DFT results

harmonic transition-state theory on rev-vdW-DF2 gives the bond-breaking step MoO2Br2* → MoO2Br* + bromine adatom on molybdenum (110) with a preadsorbed NH density of 10.7 nm⁻² (supercell area of 1.12 nm²) (remark: this method missed its lab check on clean surfaces' barriers; the barrier may be far too high, as the path may not begin at the reactant's lowest pose; the saddle has no imaginary mode on a rigid slab; the layer rearranges into a higher form than its reference, and a lower one may exist; may be too fast, as any rise to the separated fragments isn't counted) a log10 of the reaction probability per collision from the gas (300 °C, if the layer doesn't block it) of 0.0. ωB97M-V//r2SCAN+rVV10 gives the AlCl3 adsorption complex on Si0.5Ge0.5(100)-(2x1) at an chlorine coverage of one atom per dimer atom (molecular adsorption, coverage 0.82 nm⁻²) (remark: not checked against measurements; one random arrangement of the alloy; counts from the monomer, though the vapour can be largely dimers) an adsorption energy (negative if bound) of -0.66 eV. GGA-PBEsol gives wurtzite AlN with Ca on 4.17% of the cation sites and Sn on 4.17% of the cation sites (stress-free, one quasi-random Al44Ca2Sn2N48 cell, single domain) (remark: not checked against measurements) a piezoelectric constant e33 of 1.61 C/m², a piezoelectric constant e31 of -0.64 C/m², a piezoelectric constant e15 of -0.37 C/m² and a piezoelectric constant e31,f of a clamped film of -1.18 C/m². ωB97M-V/SMD//B3LYP-D4 gives the aqueous cleavage of the B-N bond of B(OH)2-NHB(NH2)2 (a cluster model of boron nitride) by HF with H3O⁺ (3 further explicit waters, etchant at 1 mol/L, its parts already together, associative path) (remark: this method missed its lab check) a Gibbs energy barrier at 25 °C (largest rise from the reactants or any minimum reached first) of 38.8 kJ/mol and a log10 of the Eyring rate per bond in s⁻¹ (25 °C, 1 mol/L of preassociated etchant) of 6.0. r²SCAN gives an O atom (bonded to 3 In and 1 Ga; 2.81 Å from the defect) at interstitial H (charge -1; as H on metal; nearest metals Zn at 1.6 Å, Zn at 1.7 Å, Ga at 3.1 Å, In at 3.3 Å and In at 3.3 Å) in a-InGaZnO (In:Ga:Zn = 3:1:2) (remark: not checked against measurements; a learned potential made the glass; usually not the lowest form at this charge; without the cell's charged background, about 0.2 eV higher per unit of positive charge; with the core hole its sign may differ) an initial-state O 1s binding-energy shift (relative to its element's mean in the defect-free film) of -0.45 eV and an initial-state O 1s binding-energy shift (relative to the same atom without the defect) of -0.10 eV. CCSD(T)//ωB97X-D3(BJ) predicts that the gas-phase dissociation Te(OH)(OiPr) → Te(OiPr) + OH (remark: not checked against measurements) has a bond dissociation energy at 0 K of 2.91 eV. ωB97M-V without VV10//ωB97X-D3(BJ) predicts that gaseous C4F10 (name: decafluorobutane) has a dipole moment of 0.04 D and a mean static electronic polarizability of 8.83 Å³. optB88-vdW//rev-vdW-DF2 predicts that the reaction cyclo[CCHCCHCH]* → CHCCHCHC* on N-terminated ε-TaN(10-11) (remark: the same calculation in rev-vdW-DF2 missed its lab check) has an activation barrier from the adsorbed reactant of 1.10 eV.